First-principles data

crystal  symmetry  experimental value  method  remark  formation energy [eV per atom]
orthorhombic TiSi  Cmmm  TiSi (Pnma): formation enthalpy -39.2 kcal/mol (298 K)  DFT-PBE  doubtful: it includes the strain energy of another functional's geometry  -0.52
tetragonal WSi2  I4/mmm  formation enthalpy -94.1 kJ/mol (298 K)  DFT-PBE  -  -0.33
rhombohedral Fe₆LiSi₄  R3̄m  -  PET-OMat-S (machine-learned potential)  -  -0.34
monoclinic SnHfO₄  C2/m  -  DFT-PBE  -  -2.50
tetragonal WGeSi  I4mm  -  DFT-PBE  -  -0.10
monoclinic RuMoGe₂  P2₁  -  DFT-PBEsol  -  -0.24
V2RuCoSi2  Pmn21  -  DFT-PBE  -  -0.51
MoReSe4  Cm  -  DFT (r2SCAN)  doubtful: it includes the strain energy of another functional's geometry  -0.43
LiNO3  R-3c  formation enthalpy -483.1 kJ/mol (298 K)  DFT-PBEsol  -  -1.10
monoclinic GaAlZn₃O₆  Pm  -  DFT-PBE  -  -1.83
trigonal In₂AlGa₃N₆  P31m  -  DFT-PBEsol  -  -0.50
monoclinic Ga₂In₃AlP₂Sb₄  C2  -  DFT-PBEsol  -  -0.13